Computed values

1. 3C-carborundum, manganese replacing silicon (Mn_Si), net spin 3 μB at charge 0 and 4 μB at charge -1: HSE06 hybrid DFT ΔQ in the one-dimensional configuration coordinate diagram (0/-1) 0.81 amu^½ Å, maximum displacement of any atom between the q = 0 and q = -1 geometries 0.07 Å
2. alpha-aluminum(III) oxide, oxygen monovacancy paired with gallium replacing aluminum (V_O–Ga_Al), net spin 0 μB at charge +2 and 1 μB at charge +1, in a metastable form at charge +2: HSE06 hybrid DFT (remark: one charge is never the lowest (negative U)) ΔQ in the one-dimensional configuration coordinate diagram (+2/+1) 2.81 amu^½ Å, maximum displacement of any atom between the q = +2 and q = +1 geometries 0.29 Å
3. w-aluminium nitride, aluminum monovacancy paired with calcium replacing aluminum (V_Al–Ca_Al), net spin 1 μB at charge -1 and 2 μB at charge -2, in a metastable form at charge -2: r2SCAN meta-GGA (remark: the spin is unsure; the pair isn't bound at some charges) ΔQ in the one-dimensional configuration coordinate diagram (-1/-2) 2.16 amu^½ Å, maximum displacement of any atom between the q = -1 and q = -2 geometries 0.25 Å
4. wurtzite gallium mononitride, fluorine interstitial defect paired with a gallium monovacancy (F_i–V_Ga), net spin 1 μB at charge -1 and 0 μB at charge -2: HISS ΔQ in the one-dimensional configuration coordinate diagram (-1/-2) 1.98 amu^½ Å, maximum displacement of any atom between the q = -1 and q = -2 geometries 0.23 Å
5. ferroelectric orthorhombic hafnium(IV) oxide, strontium replacing hafnium (Sr_Hf), net spin 0 μB at charge 0 and 1 μB at charge -1: DD-r2SCAN (remark: one charge is never the lowest (negative U)) ΔQ in the one-dimensional configuration coordinate diagram (0/-1) 6.66 amu^½ Å, maximum displacement of any atom between the q = 0 and q = -1 geometries 0.46 Å